KTlFe2Cl8 in C2/m, #12 was studied in r2SCAN+U+rVV10, where its magnitude of m_s(Fe) with SOC equals 3.90 Bohr magnetons.
Within hybrid DFT (HSE06), Ni(O2)F in C2221, #20 is found to have a theoretical bandgap E_g for a single spin orientation of 4.33 eV.
LaPd3Ge in I4mm, #107 was studied in DFT (r2SCAN), where its cell volume per atom equals 19 Å³ per atom.
NiCuZnAl in P4mm, #99 was studied in DFT (r2SCAN), where its number of electrons in occupied 3d states per Ni atom equals 9.0, its barycentre of the filled part of the Ni 3d band referenced to the Fermi energy equals -2.11 eV, its number of electrons in occupied 3d states per Cu atom equals 9.8, its barycentre of the filled part of the Cu 3d band referenced to the Fermi energy equals -3.80 eV, its number of electrons in occupied 3d states per Zn atom equals 10 and its barycentre of the filled part of the Zn 3d band referenced to the Fermi energy equals -7.66 eV.
Within DFT (r2SCAN), LaRu2Zn2B in P4/mmm, #123 is found to have a λ_dip (reflectance) of 720 nm and a reflectivity at the dip of 43 %.
Within DFT (r2SCAN), La6GaSn2 in P-62m, #189 is found to have a DOS(E_F) of 0.69 per eV per atom.
In4GaSn2 in R-3m was studied in DFT (r2SCAN), where its C_abs/V of a small sphere in water (400–700 nm) equals 7.7 μm²/μm³ and its C_abs/V of a small sphere in water (700–1350 nm) equals 1.9 μm²/μm³.
Fe5Si in Cmmm, #65 was studied in DFT (r2SCAN), where its number of electrons in occupied 3d states per Fe atom equals 6.8, its barycentre of the filled part of the Fe 3d band referenced to the Fermi energy equals -2.57 eV, its number of electrons in occupied 3p states per Si atom equals 3.2 and its barycentre of the filled part of the Si 3p band referenced to the Fermi energy equals -4.70 eV.